orthorhombic PtSi (Pnma, orthorhombic), uniaxially strained by -1% along [010]; PBEsol; first-shell Pt bond distance (max.) 2.896 Å; mean strain normal to the load axis 0.353 %
Pt1 S4 Sn1 (P2/m, monoclinic), (100) in-plane biaxial strain of +1%; PBE+D3(BJ); first-shell Pt bond distance (max.) 2.413 Å; εzz (z normal to the (100) plane) -1.552 %
Ge2 Pd1 Pt3 Si2 (Pm, monoclinic), (010) in-plane biaxial strain of +0.75%; r²SCAN; first-shell Pt bond distance (max.) 3.126 Å; εzz (z normal to the (010) plane) -0.837 %
HfPtSi2 (Pmn21), -2.4% biaxial strain in the (001) plane; PBE; first-shell Pt bond distance (max.) 2.751 Å; εzz (z normal to the (001) plane) 2.936 %
Pd1 Pt1 Si1 (Pm, monoclinic), (001) in-plane biaxial strain of +1.5%; PBEsol; first-shell Pt bond distance (max.) 2.928 Å; εzz (z normal to the (001) plane) -2.002 %
Mo1 Nb1 Pt4 W6 (Pm, monoclinic), (010) in-plane biaxial strain of +2%; PBEsol; first-shell Pt bond distance (max.) 3.105 Å; εzz (z normal to the (010) plane) -1.537 %
Fe7Pt8Ni (Cmmm), at 4 GPa; PBEsol; first-shell Pt bond distance (max.) 2.680 Å; volume change -1.640 %
PtIrSi2 (Pmn21); PBEsol; first-shell Pt bond distance (max.) 2.982 Å
Co2 Ni1 Pt1 Si4 (Pm, monoclinic), (001) in-plane biaxial strain of -0.5%; PBEsol; first-shell Pt bond distance (max.) 2.814 Å; εzz (z normal to the (001) plane) 0.461 %
Fe2 Ni8 Pd1 Pt1 (Pm, monoclinic), uniaxially strained by -3% along [001]; PBE; first-shell Pt bond distance (max.) 2.697 Å; mean strain normal to the load axis 1.140 %
Ag2 Cu7 Ni1 Pt2 (Pmm2, orthorhombic), (001) in-plane biaxial strain of -1%; LDA; first-shell Pt bond distance (max.) 2.712 Å; εzz (z normal to the (001) plane) 1.436 %
Co5 Fe1 Pt6 (Cmmm, orthorhombic); PBE; first-shell Pt bond distance (max.) 2.711 Å